Computed values

r2SCAN with a full core hole run on a-GaZnO (Ga:Zn = 2:1), O atom (neighbours Ga at 1.85 Å (which has 5 O), Zn at 1.93 Å (4 O), Zn at 2.02 Å (4 O)), sample 5, generated by quenching, no defect introduced, smeared by 1 eV, energy axis anchored to the peak position measured for ZnO (remark: such values missed their lab check; a learned potential made the glass) finished: E_onset (O K-edge, σ = 0.25 Mb) = 532.09 eV, center of gravity of the O K-edge absorption from 528 to 548 eV = 538.53 eV, photon energy of the 1st of 3 absorption maxima at the oxygen K edge = 534.2 eV, energy of the 2nd of 3 maxima in the oxygen K-edge X-ray absorption spectrum = 539.9 eV, O K-edge XANES peak position (peak 3 of 3) = 543.4 eV
LAK with a full core hole on r2SCAN geometries run on non-crystalline In–Ga–Zn oxide with [In]:[Ga]:[Zn] = 1:4:1, O atom (neighbours Ga at 1.89 Å (which has 4 O), Ga at 1.89 Å (4 O), In at 2.27 Å (5 O), Zn at 2.43 Å (5 O)), sample 2, generated by quenching, no defect introduced, smeared by 1 eV, energy axis anchored to the peak position measured for ZnO (remark: such values missed their lab check; a learned potential made the glass) finished: E_onset (O K-edge, σ = 0.25 Mb) = 532.70 eV, center of gravity of the O K-edge absorption from 528 to 548 eV = 538.27 eV, O K-edge absorption peak energy (single peak) = 534.7 eV
LAK with a full core hole on r2SCAN geometries run on amorphous InGaZnO4 with a low mass density of 4.75 g cm⁻³, hydroxyl's O at interstitial H (charge +1) (remark: such values missed their lab check; a learned potential made the glass; some sites aren't minima in HSE06; some sites include a lasting rearrangement of the glass) finished: mean O K-edge leading-edge position at 0.25 Mb for the 3 sites with 2 In and 1 Ga in the first coordination shell (1 eV broadening, calibrated to the experimental ZnO peak position) = 533.66 eV, mean O K-edge absorption onset over the 3 sites bonded to 3 In (cross-section threshold 0.25 Mb, 1 eV broadening, calibrated to the measured ZnO peak) = 533.44 eV, mean O K-edge leading-edge position at 0.25 Mb for the 3 sites with 1 In and 1 Ga in the first coordination shell (1 eV broadening, calibrated to the experimental ZnO peak position) = 533.58 eV, O K-edge onset for O bonded to 1 In + 1 Ga + 1 Zn (σ = 0.25 Mb, 1 eV broadening, calibrated to expt. ZnO peak, avg. of 4 sites) = 533.37 eV, mean O K-edge leading-edge position at 0.25 Mb for the 7 sites with 1 In and 2 Zn in the first coordination shell (1 eV broadening, calibrated to the experimental ZnO peak position) = 533.32 eV